First-principles data

low-density amorphous InGaZnO₄ (5.53 g/cm³), O atom (neighbours Ga at 1.85 Å (which has 4 O), Zn at 1.90 Å (5 O), Zn at 1.92 Å (3 O); 2.61 Å from the defect) at an O vacancy holding two H (charge +1; as two H on metals; the missing O was bonded to 1 Ga and 2 Zn; nearest metals Zn at 1.8 Å, Ga at 2.2 Å, Zn at 2.5 Å, Zn at 3.3 Å and Ga at 3.7 Å) | HSE06 on r2SCAN geometries (remark: a learned potential made the glass; the structure isn't a minimum in HSE06; this form is never the stable one in HSE06) | isotropic ¹⁷O hyperfine coupling: -19.3 MHz | principal ¹⁷O hyperfine value (smallest in size): 7.0 MHz | principal ¹⁷O hyperfine value (middle in size): 7.2 MHz | principal ¹⁷O hyperfine value (largest in size): -72.0 MHz